Computed values

Crystal  Space group  Case  Method  Remark  Result
RbCaAt3  No. 194  -  r2SCAN+D3(BJ)-ATM  -  hole effective mass (harmonic mean over directions) 0.834 m_e
Zr2PtPdAl2  No. 187  -  DFT-r2SCAN  -  stiffness matrix element C33 141.9 GPa; stiffness matrix element C44 37.59 GPa; isotropically averaged Drude plasma energy 5.150 eV; intraband plasma energy for polarisation parallel to the basal plane 3.398 eV; intraband plasma energy for polarisation parallel to the c axis 7.515 eV; ρ × λ (directional average) 10.65 10⁻¹⁶ Ω m²
CaO2  No. 15  (001)-plane biaxial strain: -1.5%  DFT-r2SCAN  without LO-TO splitting  highest-frequency Γ mode without LO–TO splitting 902 cm-1
MoP2  C2/m  at 6 GPa  SevenNet-l3i5 (machine-learned potential)  -  mean atomic volume 14 Å^3/atom
SiGe5  No. 44  -  DFT-HSE06  -  calculated minimum direct band gap 1.264 eV
RbCrS2  No. 160  -  DFT (LDA)  -  hole effective mass (harmonic mean over directions) 1.574 m_e; maximum site-projected spin moment 2.838 Bohr magnetons
TlTeS  P1  +2.25% biaxial strain in the (001) plane  DFT-PBEsol  without LO-TO splitting  highest-frequency Γ mode without LO–TO splitting 316 cm-1
ordered Cd0.6Mg0.4Se0.4Te0.6  No. 160  -  r2SCAN+D3(BJ)  -  formation energy -0.8 eV atom⁻¹